Calculated properties

polar orthorhombic (Pca21) ZrO2 with Y on 3.12% of the cation sites and Nb on 3.12% of the cation sites, stress-free, one quasi-random Zr30YNbO64 cell, uniform polarization reversal with the polar and spacer layers swapping roles | PBEsol (remark: not checked against measurements; another path to the same state is lower) | ferroelectric switching barrier 102.0 meV per formula unit
H transfer from adsorbed N₂H₄ to adsorbed acac, giving Hacac* + NH₂NH*, on Mo(110), Hacac: acetylacetone (enol), acac: acetylacetonate | rev-vdW-DF2 (remark: this method missed its lab check; a lower minimum lies just before the saddle) | Ea relative to separately adsorbed reactants 0.78 eV
C2H5(ads) on RhAl(110), mixed Al–Rh termination, A = 1.01 nm² | rev-vdW-DF2 (remark: at best metastable in rev-vdW-DF2; a forced packing, past saturation) | Φ(θ = 11.9 nm⁻²) 3.98 eV | mean Bader partial charge summed over each adsorbate, at 11.9 adsorbates per square nanometer -0.42 e
gaseous Ti(NH2)(NMe2)⁺, doublet, cation of: amido(dimethylamido)titanium | ωB97X-D3(BJ) | minimum center–ligand bond length r(Ti–N) 1.818 Å | longest center-to-ligand Ti–N distance 1.864 Å | bond angle ∠(N–Ti–N) 126 °
gaseous Sn(O2CH)⁻, triplet, rearranged, anion of: (formato)tin | B2GP-PLYP-D3(BJ)//ωB97X-D3(BJ) (remark: the singlet is spin-contaminated, so the true gap is probably about twice this) | singlet–triplet electronic energy gap (ES − ET) 0.23 eV
Sr_Al at the 180° (11-20) domain wall in wurtzite AlN, armchair inversion domain boundary, defect charge state -1, one defect per 107 Å² of wall area, wall kept planar as it moves | r2SCAN on r2SCAN+rVV10 geometries (remark: not checked against measurements) | domain-wall motion barrier without the defect, for the same wall area 2.048 eV
fragmentation of gaseous P(NCO)3 into P(NCO)2 and NCO⁻ upon electron capture | ωB97M-V//ωB97X-D3(BJ) (remark: not checked against measurements) | thermodynamic energy threshold E_thr at 0 K 0.17 eV
As2Se3 in non-crystalline form, reaction As-Se + H2O → As-OH + H-Se of one molecule with one As-Se bond, at a typical As–Se–As linkage of 88°, breaking bond 2.5 Å, target As bonded to 3 Se, leaving Se to 2 As | r2SCAN on r2SCAN+rVV10 geometries (remark: the same calculation in r2SCAN+rVV10 missed its lab check on reaction energies; a learned potential made the glass; the attacked bond doesn't fully break) | reaction energy ΔE referenced to the isolated molecule and the bare glass, negative if favorable 0.97 eV
gas-phase dissociative electron attachment e⁻ + AlEt2 → AlEt + C2H5⁻ | ωB97M-V//ωB97X-D3(BJ) (remark: not checked against measurements) | thermodynamic energy threshold E_thr at 0 K 1.79 eV
bare W(110), reaction Ru(EtCp)2 → Ru(EtCp)* + EtCp* (Ru(EtCp)2 = bis(ethylcyclopentadienyl)ruthenium) at a full inhibitor layer of acetylacetone (enol) (bound by Hacac → C5H7O2* + ½ H2; 2.7 per nm²), 1.48 nm² cell | rev-vdW-DF2//r2SCAN+rVV10 (remark: not checked against measurements; a structure isn't fully relaxed; from a constrained structure, not a true saddle; the inhibitors move aside, over an unknown barrier) | transition-state energy referenced to the reactants at infinite separation 4.70 eV | energy barrier with respect to the adsorbed state 5.38 eV | shift of the transition-state energy by the inhibitor, inhibited less uninhibited surface, each at its best site 7.59 eV
bare m-ZrO2(-111) surface, reaction Zr(HCOO)2* + HCOOH(g) → Zr(HCOO)3* + H* (on O) at a top Zr atom (originally bonded to 6 O), cell area 1.33 nm² | HSE06-D3(BJ)//r2SCAN+rVV10 (remark: not checked against measurements; a state may be metastable) | reaction energy of the ligand's uptake -1.67 eV
dissociative electron attachment to gas-phase ScOBr yielding Br⁻ and ScO | PBE0-D3(BJ)//ωB97X-D3(BJ) (remark: not checked against measurements) | thermodynamic energy threshold E_thr at 0 K 0.86 eV
amorphous In-Ga-Zn-O (In:Ga:Zn = 3:1:2), O atom (bonded to 3 In and 1 Zn at 2.09 to 2.18 Å), quenched, defect-free, sample ID 7 | r2SCAN with semicore states (remark: such values missed their lab check; a learned potential made the glass; the sign means little, as η is near 1) | NQCC C_Q for ¹⁷O -1.62 MHz
amorphous Si28B6P4O75 (BPSG, 3 B : 2 P : 14 Si), one Ne atom, at the minimum-energy site of one simulation cell, centre 3.05 Å from the closest atom of the guest-free glass, closest contact Ne···O = 3.05 Å | r2SCAN+rVV10 (remark: not checked against measurements; the glass is a bond-switching model) | gas insertion energy E_ins (w.r.t. the free gas, negative for binding) -0.18 eV | zero-point correction to the dissolution energy 0.01 eV
non-polar orthorhombic (Pbcn) HfO2 with Zr on 25% of the cation sites, with the dopants filling adjacent cation planes in turn, normal to the polar phase's a axis, unstrained Hf24Zr8O64 supercell | r2SCAN+rVV10 | volume per cation 36.59 Å³
4H polytype of SiC (P6₃mc) in which antimony occupies 1.56% of the silicon sites (7.6×10²⁰ dopants per cm³), ordered array of neutral impurities on hexagonal (h) sites, 4 nearest-neighbor C, pure host's r2SCAN lattice, local symmetry 3m, spin-orbit coupling neglected | HSE06 on r2SCAN geometries (remark: not checked against measurements) | calculated Eg (undoped host) 3.136 eV
amorphous AlOF (a-AlOF), reaction Al(NMe2)2* + F* + Ga(NMe2)3(g) → Al(NMe2)3* + GaF(NMe2)2(g) at a top Al atom (originally bonded to 4 F and 2 O), rebuilt surface, 1.39 nm² simulation cell | HSE06-D3(BJ)//r2SCAN+rVV10 (remark: not checked against measurements; a state may be metastable; one site of one small amorphous model) | reaction energy of the ligand's uptake 2.30 eV
formation of [Cu(NO3)(H2O)3] from [Cu(H2O)4]⁺ and NO3⁻ in aqueous solution with loss of H2O, ligand, in any protonation state: nitrate | ωB97M-V/SMD//B3LYP-D4 with no outer waters (remark: this method missed its lab check; the method's mean absolute error on like measurements is 8.1 log units) | log₁₀ K_bind (25 °C) 0.7 | standard reaction free energy ΔG° at 25 °C -4.1 kJ/mol
H_S point defect in suspended monolayer 2H-MoS2 | HSE06 (remark: such values missed their lab check) | (+1/0) defect level above the top of the valence band 0.66 eV | (+1/0) defect level below the bottom of the conduction band 1.56 eV | vacuum-aligned ε(+1/0) -5.71 eV | (0/−1) defect level above the top of the valence band 1.62 eV | (0/−1) defect level below the bottom of the conduction band 0.60 eV | vacuum-aligned ε(0/-1) -4.75 eV
sinoite (Si2N2O), silicon–oxygen divacancy (V_Si–V_O), charge 0, spin 1, about C1 symmetry, nucleus: N with 2 Si at 1.70 to 1.71 Å, 3.0 Å from the atom with the most spin | HSE06 (remark: the ground state is unsure) | ¹⁴N A-tensor eigenvalue of smallest magnitude 3.87 MHz | intermediate-magnitude principal value of the ¹⁴N hyperfine tensor 5.64 MHz | ¹⁴N hyperfine A-tensor eigenvalue with the largest absolute value 56.1 MHz | core contribution to A_iso(¹⁴N) -17.4 MHz
Pbca-phase ZrO2:Sn (Sn on 3.12% of cation sites) containing uncompensated vacancies on 1.56% of O sites, cell and ions relaxed to zero stress, single Zr31SnO63 SQS cell | r2SCAN+rVV10 (remark: not checked against measurements) | energy relative to the polar orthorhombic Pca2_1 phase -8.4 meV per formula unit
free pair of neutral oxygen and nickel atoms, lowest state found, E(AB) − E(A) − E(B) | scalar-relativistic MP2 (remark: not checked against measurements) | energy relative to the separated atoms at R = 0.4 Å 883.3 eV | energy relative to the separated atoms at R = 0.45 Å 610.2 eV | energy relative to the separated atoms at R = 0.5 Å 427.4 eV | energy relative to the separated atoms at R = 0.6 Å 220.8 eV | energy relative to the separated atoms at R = 0.7 Å 121.4 eV | energy relative to the separated atoms at R = 0.8 Å 69.26 eV
hydrogenated amorphous silicon nitride (SiN:H) with 20% H (modelled as Si44N62H26), reaction Si-H + H2 → Si-H + H2 of one molecule with one Si-H bond, mean over 3 typical bonds | rev-vdW-DF2 on r2SCAN+rVV10 geometries (remark: the same calculation in r2SCAN+rVV10 missed its lab check on reaction energies; the glass is a bond-switching model; an exchange, so it measures only a rearrangement of the glass) | E(reacted glass) + E(gas-phase by-product) − E(pristine glass) − E(gas-phase reactant) 0.00 eV
substitutional N at the O site in low-density amorphous InGaZnO4 (ρ = 5.24 g/cm³), in place of an O atom that was bonded to two Zn (1.99, 2.00 Å) and two In (2.05, 2.16 Å) | DD-PBE0 (remark: a learned potential made the glass; not checked against measurements, and a related check on crystals missed; a single hole may be bound too weakly; one site in one model) | effective U parameter (correlation energy) -0.36 eV
SiI3OC(CH3)(CHC(CH3)(O)) adsorption on Ni/Si-terminated NiSi(111) | optB88-vdW//rev-vdW-DF2 (remark: the same calculation in rev-vdW-DF2 missed its lab check; a lower, chelated state may have been missed) | adsorption energy E_ads (negative = bound) -2.51 eV | formation energy w.r.t. CH4(g), H2O(g), SiH4(g), HI(g) and H2(g) 0.19 eV
a shorted capacitor of tetragonal (P4mm) BaTiO3 (001) between Au(001) electrodes, 17 cation planes thick, ending in TiO2, fcc Au strained to fit the film, abrupt single-domain model | r2SCAN+rVV10 (remark: the same calculation in HSE06 missed its lab check; sensitive to the k-mesh; carriers spilled into the film in r2SCAN+rVV10, so barriers and fields reflect a pinned band edge, not the interface) | φBn at the interface where P points from the electrode into the film -0.08 eV | electron injection barrier at the electrode to which the polarization points -0.25 eV | Φp (P pointing away from the interface) 2.28 eV | depth of the valence-band maximum below the electrode Fermi level (P toward the interface) 2.45 eV
adsorbed CHCCHC on Ru(0001) with preadsorbed O at 3.9 atoms/nm², A = 1.02 nm² | r2SCAN+rVV10//rev-vdW-DF2 (remark: the same calculation in rev-vdW-DF2 missed its lab check on clean surfaces) | formation energy with CH4(g) and H2(g) as reference states 5.02 eV | change in adsorbate binding energy from the clean surface (positive = weakened, negative = strengthened) 0.93 eV
MoO2Cl2_ads → MoO2Cl_ads + Cl_ads on silicon-terminated tetragonal MoSi2(112) | harmonic transition-state theory on r2SCAN+rVV10//rev-vdW-DF2 (remark: the same calculation in rev-vdW-DF2 missed its lab check on barriers; the surface itself rearranges) | log10(k_rev/s⁻¹) at 300 °C, per site at unit coverages 1.2
amorphous Ta2O5 with 4.7 OH per nm², carrying the product of O-H* + Ru(dmbd)(CO)3 → O-Ru(CO)3(dmbd·H)*, H2 adsorbed, supercell area of 1.27 nm² | transition-state theory on HSE06-D3(BJ)//r2SCAN+rVV10 (remark: not checked against measurements; one patch of a glass that a learned potential made; the precursor's own reaction is doubtful; the slab has a lower form) | kB T² d ln k_des/dT for molecular desorption at 250 °C 0.05 eV | base-10 logarithm of the rate constant for desorption of the intact molecule in s⁻¹ at 150 °C 12.1 | base-10 logarithm of the rate constant for desorption of the intact molecule in s⁻¹ at 250 °C 12.2 | base-10 logarithm of the rate constant for desorption of the intact molecule in s⁻¹ at 350 °C 12.2 | base-10 logarithm of the rate constant for desorption of the intact molecule in s⁻¹ at 450 °C 12.3
HF attack on a Ge(OH)3-SnH3 cluster representing GeSn with Ge–Sn bond rupture in aqueous medium, plus 3 explicit H2O, etchant conc. 1 M, proceeding associatively on a path other than the lowest found | ωB97M-V/C-PCM//B3LYP-D4 (remark: this method missed its lab check; the vibrations don't confirm a saddle) | Gibbs free energy barrier at 25 °C (largest rise from the reactants or any preceding minimum) 146.0 kJ/mol
C (Fd-3m), Pd on C's site, charge +2, no free-carrier scattering, 1e20 defects/cm³, 300 K, relaxation-time approximation | r2SCAN + T-matrix and Boltzmann transport (remark: this method missed its lab check on dopants that give free carriers) | 50% accumulation frequency of the lattice thermal conductivity 12 THz | phonon MFP at 50% thermal conductivity accumulation 180 nm
amorphous In-Ga-Zn-O (In:Ga:Zn = 1:1:4), O atom (neighbours Zn at 1.87 Å (which has 4 O), Zn at 2.07 Å (4 O), In at 2.10 Å (5 O), Zn at 2.44 Å (5 O); 3.99 Å from the defect) at an O vacancy (charge 0; the missing O was bonded to 1 Ga and 2 Zn; nearest metals Ga at 1.5 Å, Zn at 1.7 Å, Zn at 1.7 Å, Zn at 3.4 Å and Zn at 3.4 Å) | r2SCAN with a full core hole (remark: such values missed their lab check; a learned potential made the glass) | shift in the O K-edge absorption threshold with respect to the same atom without the defect -0.08 eV | ΔE_centroid (O K-edge XAS, relative to the same atom without the defect) -0.40 eV